DFT results

Calculations on the (11-20) facet of trigonal BaMgZn2Ga2 (P-3m1) (6.6-Å-thick slab) with rev-vdW-DF2 yield a DOS within ~0.2 eV of EF of 0.368 states/eV per atom.
Calculations on tetragonal ZrGaSe (P4/nmm) with HISS yield a DOS within ~0.2 eV of EF of 0.318 states/eV per atom.
Calculations on the (101) facet of tetragonal V5MoMn4 (P4/mmm) (5.6-Å-thick slab) with r²SCAN yield a DOS within ~0.2 eV of EF of 0.876 states/eV per atom.
Calculations on orthorhombic MnFe2Co3 (Cmmm) with HSE yield a DOS within ~0.2 eV of EF of 0.326 states/eV per atom, a spin polarisation in the vicinity of the Fermi level of -33.75 % and a largest local magnetic moment (spin contribution) of 3.848 Bohr magnetons.
With HSE, we obtain for the (101) surface of ScV4Ru5 (P4/mmm) (11.8 Å film) a DOS within ~0.2 eV of EF of 0.573 states/eV per atom.
With HSE12+SOC, we obtain for a slab model of the (110) surface of HfTiNbSn (thickness ≈ 12 Å, Al substituted for the outermost Sn) a DOS within ~0.2 eV of EF of 0.613 states/eV per atom.
With HSE, we obtain for the (100) facet of orthorhombic MgPdGa (Pnma) (11.6-Å-thick slab) a DOS within ~0.2 eV of EF of 0.340 states/eV per atom.
Calculations on the (110) surface of AgIn4 (I4/mmm) (9.3 Å film) with WC (remark: doubtful) yield a DOS within ~0.2 eV of EF of 0.453 states/eV per atom.
With v2-sregTM, we obtain for tetragonal CaY2As2 (P4/mbm) a DOS within ~0.2 eV of EF of 0.276 states/eV per atom.
With r²SCAN, we obtain for a (10-10) film of MgSc3In2 (about 9 Å thick ({211} on the underlying cubic axes)) a DOS within ~0.2 eV of EF of 0.946 states/eV per atom.
Calculations on monoclinic SrNi2In2 (C2/m) with r2SCAN-L yield a DOS within ~0.2 eV of EF of 0.657 states/eV per atom.
Calculations on the (11-20) facet of rhombohedral PtAuAg2 (R-3m) (5.6-Å-thick slab) with TM (remark: doubtful) yield a DOS within ~0.2 eV of EF of 0.546 states/eV per atom.
With HSE, we obtain for a slab model of the (10-10) surface of Sr2CaAg6 (t_film ≈ 7 Å, surface ∥ parent {11-20}_hex, Cd replacing the outermost Ag) (remark: doubtful) a DOS within ~0.2 eV of EF of 0.425 states/eV per atom.
Calculations on trigonal Fe2Te (P-3m1) with r2SCAN+SOC yield a DOS within ~0.2 eV of EF of 0.590 states/eV per atom, a largest local magnetic moment (spin contribution) of 2.754 Bohr magnetons and a highest atom-resolved orbital moment mL in absolute value of 0.063 Bohr magnetons.
With WC, we obtain for monoclinic NbWMo (C2/m) a DOS within ~0.2 eV of EF of 0.498 states/eV per atom.
With WC, we obtain for the (101) surface of NaFeP (P4/nmm) (9.8 Å film) a DOS within ~0.2 eV of EF of 0.612 states/eV per atom and a largest local magnetic moment (spin contribution) of 1.589 Bohr magnetons.
With r²SCAN, we obtain for the (110) facet of monoclinic ScPdIn2 (C2/m) (11.2-Å-thick slab) a DOS within ~0.2 eV of EF of 0.653 states/eV per atom.
With GGA-PBEsol, we obtain for the (100) facet of monoclinic Pd8SbP2 (C2/m) (10.6-Å-thick slab) (remark: doubtful: this method may have relaxed the cell to another structure than the given one) a DOS within ~0.2 eV of EF of 0.452 states/eV per atom.
With optB88-vdW, we obtain for a (110) film of Mg4Ag5Zn (about 9 Å thick, with In for the outermost Mg) (remark: doubtful) a DOS within ~0.2 eV of EF of 0.359 states/eV per atom.
Calculations on the (110) surface of Sc2RuCo (P4/mmm) (6.6 Å film) with HSE yield a DOS within ~0.2 eV of EF of 0.697 states/eV per atom.
With r²SCAN, we obtain for the (101) facet of tetragonal Nb5Mn (P4/mmm) (9.1-Å-thick slab) a DOS within ~0.2 eV of EF of 0.999 states/eV per atom.
Calculations on the (001) facet of orthorhombic Ta3Al (Cmcm) (7.0-Å-thick slab) with GGA-PBEsol yield a DOS within ~0.2 eV of EF of 1.001 states/eV per atom.
With TM, we obtain for tetragonal Fe4Ir (I4/m) a DOS within ~0.2 eV of EF of 0.841 states/eV per atom, a spin polarisation in the vicinity of the Fermi level of 13.28 % and a largest local magnetic moment (spin contribution) of 2.502 Bohr magnetons.
Calculations on the (110) surface of Au5Cu2 (C2/c) (8.9 Å film) with GAM (remark: doubtful) yield a DOS within ~0.2 eV of EF of 0.239 states/eV per atom.